At the PBE+D3(BJ) level, In3GaTe2Se2 in P3m1 (-3.6% biaxial strain in the (0001) plane, other dimensions held) shows an elastic strain energy of 20.49 meV per atom and an average in-plane stress (tensile positive) of -3.198 GPa.
According to DFT-PBEsol, cubic PtNi3 in Pm-3m, no. 221 (on the lattice of MnNi3) (remark: doubtful) has an average electron speed at the Fermi level of 2.294 10⁵ m/s.